Simulation summary

At the ωB97M-V//ωB97X-D3(BJ) level, gaseous WCl4 (name: tungsten tetrachloride) (remark: the singlet is spin-contaminated, so the true gap is probably about twice this) shows an electronic energy difference (singlet minus triplet) of 0.31 eV. At the ωB97X-D3(BJ) level, gaseous SiBr2 (name: dibromosilylene) shows a Hirshfeld charge q(Si) of 0.23 e and a q_Hirshfeld per Br atom of -0.12 e. According to HSE06 hybrid DFT, Ge on Zn's site in wurtzite ZnO (P63mc) (with the pure elements as reservoirs) (remark: not checked against measurements) has a defect formation energy with EF halfway between the VBM and CBM of -1.25 eV, a ground-state defect charge for EF − EV = Eg/2 of 2 e and an E_f(q = +2, EF = E_VBM) of -3.80 eV. At the rev-vdW-DF2 level, the reaction MoO2Cl2* + H* → MoO2Cl* + HCl* on Mo/Si-terminated tetragonal MoSi2(110) (remark: this method missed its lab check; probably too high; only an estimate, as no saddle converged) shows an activation barrier with respect to the separately adsorbed reactants of 1.65 eV.